First-principles data

undercoordinated Si atom with three C neighbours near the interface of 4H-SiC/SiO2 on the polar faces of the 4H-SiC, 0.8 Å into the 4H-SiC from interface 1, the Si face, (0001), of 4H-SiC against SiO2, total charge -1, reaction: Si-H → H in one of that atom's back bonds by r2SCAN (remark: one path at one site in one model; the bonds that change differ from those named; the same calculation in HSE06 missed its lab check) => energy of the transition state relative to the neutral passivated site alone and an electron at the conduction edge of 4H-SiC 3.47 eV, energy of the final state relative to the neutral passivated site alone and an electron at the conduction edge of 4H-SiC 3.15 eV